Simulation summary

compound, symmetry, system, theory, remark, result
C, #227, substitutional Al impurity complexed with a substitutional Ge impurity (AlC–GeC), r2SCAN, -, lowest energy found relative to the nearest-neighbour configuration for defects 2.52 Å apart in charge state -1 -3.24 eV; lowest energy found relative to the nearest-neighbour configuration for defects 2.95 Å apart in charge state -1 -3.35 eV; lowest energy found relative to the nearest-neighbour configuration for defects 3.56 Å apart in charge state -1 -3.06 eV
Ca₂V₂O₇ (calcium vanadium oxide), #2, "(001) facet, O termination above O and CaO, from the bulk band edges", HSE06, -, ionisation energy 7.87 eV
CaWO4, I41/a, "(001) surface, ending in 2 O over CaW", r2SCAN, -, surface formation energy 0.59 J m-2
CaMnGe, P4/nmm, "(001) surface, ending in Ca over Ge", r2SCAN, -, local moment on the manganese atoms nearest the surface 3.90 μB
MgS, -, "Mg migration by the vacancy mechanism, rock-salt, charge -2", CCSD(T) embedded in RPA+, not checked against measurements, "E_m (shortest jump, 3.68 Å) 1.21 eV"
LaMnIrGe₂ (lanthanum manganese iridium germanide), #119, "(001) facet, half a plane of La termination above Ge", r2SCAN, -, local moment on the manganese atoms nearest the surface 3.53 μB
monoclinic ZrO₂, #14, substitutional Al impurity at the Zr site complexed with a substitutional Ga impurity at the Zr site (AlZr–GaZr), HSE06, -, "E_b for E_F = E_v + E_g/2 (energy cost of separating the pair) 0.11 eV; E_b for n-type limit, E_F = E_c (energy cost of separating the pair) 0.11 eV; E_b for neutral defects (energy cost of separating the pair) 1.72 eV"
Cu₃PSe₄, #121, substitutional As impurity at the Se site (AsSe), r²SCAN with HSE06 band edges, -, unpaired electron count at charge 0 1; unpaired electron count at charge -1 0.00
LaBi₃Se₆ (lanthanum bismuth selenide), #11, "Se monovacancy (VSe), reduced coordinates (0.57, 0.25, 0.4), position 2e", r²SCAN+rVV10 with HSE06 band edges, further charges may be stable, "ZPL energy for hole capture by the -2 charge state 0.82 eV; relaxation energy for hole capture in charge state -2 0.32 eV; average vibrational quantum for hole capture by a center of charge -2 12 meV; ΔE_b (classical, nonradiative hole capture, q = -2) 0.20 eV; peak photon energy emitted if hole capture by the -2 charge state is radiative 0.50 eV; full width at half maximum of the emission band at 300 K for hole capture at charge -2 0.30 eV"
Fe₃Ge₂ (iron germanide), #166, "(011̄2) facet, Fe termination above Ge", r2SCAN, -, local moment on the iron atoms nearest the surface 2.79 μB
B2 HfRu, Pm-3m, "(110) surface, ending in HfRu over HfRu", r2SCAN, -, electron work function 4.36 eV
CaBe2Ge2-type SrPd₂Sb₂, -, "(001) facet, half a plane of Sr termination above Sb", r2SCAN, -, electron work function 2.28 eV
LaYNi₂P₂ (lanthanum yttrium nickel phosphide), #164, "(0001) facet, half a plane of La termination above NiP", r2SCAN, -, mean in-plane tensile surface stress 0.9 N/m
LiInMo₃O₈ (lithium indium molybdenum oxide), #156, "O monovacancy (VO), Wyckoff 3d, x = 0.16, y = 0.84, z = 0.78", r²SCAN with HSE06 band edges, -, unpaired electron count at charge +2 0.00; unpaired electron count at charge +1 1; unpaired electron count at charge 0 0.00; unpaired electron count at charge -1 1
La2Zn2SbAsO2, P4mm, "(100) surface, ending in LaZnSbO over LaZnAsO, from the bulk band edges", HSE06, -, electron affinity χ 3.02 eV
KPrF₄ (potassium praseodymium fluoride), #62, "(001) facet, K termination above F", r2SCAN, -, surface formation energy 0.43 J m-2
quartz (SiO₂), #154, substitutional S impurity at the O site (SO), HSE06, shallow levels aren't counted, lowest stable charge state q_min 0 e
Cd4TeSeS2, I-42m, "F on Se's site, in the growth that favours it most", r²SCAN+rVV10 with HSE06 band edges, -, defect formation energy of the +1 charge state for E_F at the valence band edge -0.12 eV; defect formation energy of the 0 charge state for E_F at the valence band edge 1.27 eV; defect formation energy of the -1 charge state for E_F at the valence band edge 2.46 eV
cubic SnO₂, #205, "(110) facet, O termination above Sn₂O₂", r2SCAN, -, outward shift δz of outer O atoms with respect to mid-slab 0.12 angstrom
DyAgSe₂ (dysprosium silver selenide), #109, "(100) facet, DyAgSe₂ termination above DyAgSe₂", r2SCAN, 4f levels left out, depth of empty surface states below the conduction band minimum 0.16 eV; mean in-plane tensile surface stress 1.6 N/m
SiC, -, "H migration by the interstitial mechanism, 3C, charge +1", CCSD(T) embedded in RPA+, this method missed its lab check, 3D migration barrier 0.60 eV
M'-LuTaO4, P2/c, "(010) surface, ending in 2 O over Lu", r2SCAN, -, theoretical surface bandgap E_g 4.64 eV
CsPbPSe₄, #62, "(100) facet, Cs termination above Se, from the bulk band edges", r²SCAN+rVV10, -, electron affinity χ 1.89 eV
C26H36Cd2N2S6, P-1, "(010) surface, ending in 2 H over H, from the bulk band edges", r²SCAN+rVV10, -, ionisation energy 4.35 eV